DFT results

Task: estimate the r2SCAN result for Ba2HfTiO6 (P4mm) (remark: signs depend on the cell's orientation).
Answer: ionic contribution to the electro-optic coefficient r51 9.75 pm/V, ionic contribution to the electro-optic coefficient r33 4.06 pm/V and ionic contribution to the electro-optic coefficient r13 2.59 pm/V

Task: estimate the HSE06 + spin-orbit coupling result for hole-type charge carriers in CsNa2Cl3·2H2O (C2/c).
Answer: max. power factor/τ (T = 300 K) 19 ×10¹⁰ W/(m K² s), max. power factor/τ (T = 600 K) 17 ×10¹⁰ W/(m K² s) and max. power factor/τ (T = 900 K) 15 ×10¹⁰ W/(m K² s)

Q: What does r2SCAN give for LiNdTi2O6 (Pmc21) (remark: signs depend on the cell's orientation)?
A: The second harmonic generation (SHG) coefficient d33 is 18.2 pm/V, the second harmonic generation (SHG) coefficient d31 is 7.76 pm/V and the second harmonic generation (SHG) coefficient d32 is 0.64 pm/V.

Q: What does r2SCAN give for inverse spinel magnesium indate (Imma)?
A: The mean energy of the longitudinal polar phonons is 68 meV.

Q: What does r2SCAN give for ε-Fe5Al8 (calculated at 600 K)?
A: The cubic force at classical thermal amplitudes (% of harmonic) is 21, the percent of heat-carrying phonon scattering due to four-phonon processes is 14 and the off-diagonal contribution to lattice thermal conductivity in percent is 60.

Q: What does r2SCAN give for GaPOS3 (P1)?
A: The high-frequency dielectric constant is 4.41, the ionic contribution to the dielectric constant is 2.72, the index of refraction (n) is 2.10, the birefringence Δn is 0.270, the sub-bandgap reflectance is 0.126 and the optical polarizability is 16.1 Å³ per formula unit.

Task: estimate the r²SCAN+U result for V2F7 (C2/c) (remark: without LO-TO splitting).
Answer: highest-frequency Γ mode without LO–TO splitting 774 1/cm

Q: What does r²SCAN + spin-orbit coupling give for conduction electrons in KAlTe2 (I4/mcm)?
A: The absolute Seebeck coefficient S(T = 900 K) at doping level N = 1e+18 cm⁻³ is -536 μV K⁻¹, the absolute Seebeck coefficient S(T = 900 K) at doping level N = 1e+19 cm⁻³ is -342 μV K⁻¹, the absolute Seebeck coefficient S(T = 900 K) at doping level N = 1e+20 cm⁻³ is -180 μV K⁻¹ and the absolute Seebeck coefficient S(T = 900 K) at doping level N = 1e+21 cm⁻³ is -89 μV K⁻¹.

Task: estimate the HSE06 + spin-orbit coupling result for conduction electrons in CdSnSbP (I212121).
Answer: absolute Seebeck coefficient S(T = 600 K) at doping level N = 1e+18 cm⁻³ -205 μV K⁻¹ and absolute Seebeck coefficient S(T = 600 K) at doping level N = 1e+19 cm⁻³ -94 μV K⁻¹

Task: estimate the r2SCAN result for SrGeN2 (C2/c).
Answer: largest phonon frequency in the Brillouin zone 786 1/cm, highest LO phonon frequency at Γ 786 1/cm, average phonon frequency ⟨ω⟩ 355 1/cm, Debye temperature θD from the average phonon frequency 681 K, max. phononic bandgap width 54 1/cm and vibrational energy at 0 K 66.0 meV/atom

Q: What does r2SCAN give for CdBeS2 (Pmc21) (calculated at 300 K)?
A: The median mean free path of heat-carrying phonons is 170 nm, the median group speed of heat-conducting phonon modes is 2.6 km/s and the median phonon lifetime (heat-carrying modes) is 72 ps.

Task: estimate the r²SCAN + spin-orbit coupling result for hole-type charge carriers in Sr2Ca2Bi2Se (I4/mmm) (remark: The undoped crystal's own electrons and holes change the coefficient by 10 μV/K or more up to 10¹⁸ per cm³ at 900 K, and the second set's often at heavier doping and lower temperature too. Those values hang on the gap, and on giving electrons and holes the same relaxation time. r2SCAN usually makes a gap too narrow. HSE06 gives these bands a gap of 0.48 eV).
Answer: max. power factor/τ (T = 300 K) 3.1 ×10¹⁰ W/(m K² s), max. power factor/τ (T = 600 K) 10 ×10¹⁰ W/(m K² s) and max. power factor/τ (T = 900 K) 17 ×10¹⁰ W/(m K² s)

Q: What does r²SCAN + spin-orbit coupling give for hole-type charge carriers in LiSrTa2O6(OH) (Ama2)?
A: The max. power factor/τ (T = 300 K) is 16 ×10¹⁰ W/(m K² s), the max. power factor/τ (T = 600 K) is 38 ×10¹⁰ W/(m K² s) and the max. power factor/τ (T = 900 K) is 49 ×10¹⁰ W/(m K² s).

Q: What does r²SCAN+rVV10 give for AgIn5Se8 (P-42m)?
A: The energy above the convex hull is 6 meV/atom, the atomization energy per atom is 3.34 eV per atom and the ρ_calc is 5.52 g cm⁻³.

Task: estimate the HSE06 + spin-orbit coupling result for conduction electrons in GaNbO4 (gallium orthoniobate) (C2/m).
Answer: absolute Seebeck coefficient S(T = 600 K) at doping level N = 1e+18 cm⁻³ -729 μV K⁻¹, absolute Seebeck coefficient S(T = 600 K) at doping level N = 1e+19 cm⁻³ -531 μV K⁻¹, absolute Seebeck coefficient S(T = 600 K) at doping level N = 1e+20 cm⁻³ -334 μV K⁻¹ and absolute Seebeck coefficient S(T = 600 K) at doping level N = 1e+21 cm⁻³ -147 μV K⁻¹

Task: estimate the HSE06 + spin-orbit coupling result for electrons in SnTeSe4 (P2/m).
Answer: max. power factor/τ (T = 300 K) 2.8 ×10¹⁰ W/(m K² s), max. power factor/τ (T = 600 K) 10 ×10¹⁰ W/(m K² s) and max. power factor/τ (T = 900 K) 22 ×10¹⁰ W/(m K² s)

Q: What does r2SCAN give for PbZrS3 (Pnma) (at 300 K)?
A: The cutoff frequency for 50% of the phonon heat transport is 44 1/cm and the cutoff frequency for 90% of the phonon heat transport is 129 1/cm.

Q: What does r2SCAN give for ZnGe(PO4)2 (C2/m)?
A: The maximum polar LO phonon wavenumber is 1248 1/cm.

Task: estimate the HSE06 + spin-orbit coupling result for conduction electrons in rock-salt lead polonide.
Answer: absolute Seebeck coefficient S(T = 900 K) at doping level N = 1e+18 cm⁻³ 40 μV K⁻¹, absolute Seebeck coefficient S(T = 900 K) at doping level N = 1e+19 cm⁻³ 34 μV K⁻¹, absolute Seebeck coefficient S(T = 900 K) at doping level N = 1e+20 cm⁻³ -28 μV K⁻¹ and absolute Seebeck coefficient S(T = 900 K) at doping level N = 1e+21 cm⁻³ -74 μV K⁻¹

Q: What does r2SCAN give for Zn2OSe (I-42d)?
A: The frequency of the strongest IR mode is 404 1/cm, the infrared intensity IIR of the strongest IR-active phonon is 850 km/mol, the total integrated IR intensity is 1915 km/mol and the maximum polar LO phonon wavenumber is 497 1/cm.

Task: estimate the r²SCAN + spin-orbit coupling result for hole-type charge carriers in Ba3HfF10 (Cmcm) (remark: The holes are so heavy that they may hop rather than move in bands, which the calculation assumes).
Answer: absolute Seebeck coefficient S(T = 900 K) at doping level N = 1e+18 cm⁻³ 871 μV K⁻¹, absolute Seebeck coefficient S(T = 900 K) at doping level N = 1e+19 cm⁻³ 673 μV K⁻¹, absolute Seebeck coefficient S(T = 900 K) at doping level N = 1e+20 cm⁻³ 474 μV K⁻¹ and absolute Seebeck coefficient S(T = 900 K) at doping level N = 1e+21 cm⁻³ 276 μV K⁻¹

Q: What does PBEsol + spin-orbit coupling give for Sr2IrPt3Al4 (P-4m2)?
A: The high-energy cut-off of the phonon spectrum is 44 meV.

Task: estimate the r2SCAN result for Rb4SnO4 (P-1) (calculated at 300 K).
Answer: κL ∥ a (within one 100 nm grain) 0.80 W m-1 K-1, intragranular κ_lat along the b axis (grain size 100 nm) 0.66 W m-1 K-1 and phonon thermal conductivity in the c direction inside one 100 nm grain 0.74 W m-1 K-1

Task: estimate the r2SCAN result for SnNb3S6 (P63/mcm).
Answer: enthalpy of formation -1.18 eV per atom

Q: What does HSE06 + spin-orbit coupling give for conduction electrons in BeCdGe2As4 (I-4)?
A: The absolute Seebeck coefficient S(T = 600 K) at doping level N = 1e+18 cm⁻³ is -468 μV K⁻¹, the absolute Seebeck coefficient S(T = 600 K) at doping level N = 1e+19 cm⁻³ is -276 μV K⁻¹, the absolute Seebeck coefficient S(T = 600 K) at doping level N = 1e+20 cm⁻³ is -120 μV K⁻¹ and the absolute Seebeck coefficient S(T = 600 K) at doping level N = 1e+21 cm⁻³ is -71 μV K⁻¹.

Q: What does r²SCAN and r²SCAN+rVV10 give for SrSn3Te4 (P4/mmm) (remark: has imaginary modes)?
A: The high-frequency dielectric constant is 29.7, the index of refraction (n) is 5.45, the birefringence Δn is 1.100, the sub-bandgap reflectance is 0.476, the optical polarizability is 57.5 Å³ per formula unit and the maximum polar LO phonon wavenumber is 160 1/cm.

Task: estimate the HSE06 + spin-orbit coupling result for conduction electrons in PtHg4 (Im-3m).
Answer: absolute Seebeck coefficient S(T = 900 K) at doping level N = 1e+18 cm⁻³ 41 μV K⁻¹, absolute Seebeck coefficient S(T = 900 K) at doping level N = 1e+19 cm⁻³ 41 μV K⁻¹, absolute Seebeck coefficient S(T = 900 K) at doping level N = 1e+20 cm⁻³ 40 μV K⁻¹ and absolute Seebeck coefficient S(T = 900 K) at doping level N = 1e+21 cm⁻³ 6 μV K⁻¹

Task: estimate the r2SCAN result for SmZnPO (R-3m).
Answer: mean atomic volume 17.2 A^3/atom

Q: What does r²SCAN and r²SCAN+rVV10 give for SbSeS5 (P1) (remark: signs depend on the cell's orientation)?
A: The ionic contribution to the electro-optic coefficient r22 is -3.49 pm/V, the ionic contribution to the electro-optic coefficient r33 is -4.42 pm/V, the ionic contribution to the electro-optic coefficient r31 is 2.97 pm/V, the ionic contribution to the electro-optic coefficient r43 is -3.49 pm/V, the ionic contribution to the electro-optic coefficient r23 is -2.14 pm/V and the ionic contribution to the electro-optic coefficient r42 is -1.80 pm/V.

Task: estimate the r2SCAN result for Ga4AsP3 (P-43m).
Answer: hole Fröhlich coupling constant 0.19 and electron Fröhlich coupling constant 0.17

Task: estimate the r²SCAN+rVV10 result for ZrW2O8 (zirconium tungstate) (C2/m) (calculated at 300 K).
Answer: median vg of heat-carrying phonons along the direction of lowest κ 1.3 km/s and median lifetime of heat-carrying phonons along the direction of lowest thermal conductivity 9.5 ps

Q: What does r²SCAN+rVV10 give for Bi2InS4Cl (C2/m) (calculated at 300 K)?
A: The cubic force at classical thermal amplitudes (% of harmonic) is 17, the percent of heat-carrying phonon scattering due to four-phonon processes is 16 and the off-diagonal contribution to lattice thermal conductivity in percent is 16.